NiMnP (F-43m) was studied in GGA-PBE, where its largest atomic moment equals 3.39 μB, its magnetisation equals 1.14 T, its size of the spin polarisation at Fermi level equals 100 % and its lead of parallel spins over the best other order equals 131 meV per magnetic atom.
AgBrF5 (P4/m) was studied in r²SCAN+rVV10, where its net moment equals 0.00 μB/atom.
Na2RhO3 (C2/m) was studied in r²SCAN (remark: the magnetic order is undecided), where its largest atomic moment equals 0.49 μB, its magnetisation equals 0.18 T, its size of the spin polarisation at Fermi level equals 100 % and its lead of parallel spins over the best other order equals 0.0 meV per magnetic atom.
Al2MnTe4 (I-42m) was studied in r²SCAN+rVV10, where its density equals 4.71 g/cm³, its energy above competing phases equals 10 meV/atom and its cohesive energy equals 3.53 eV/atom.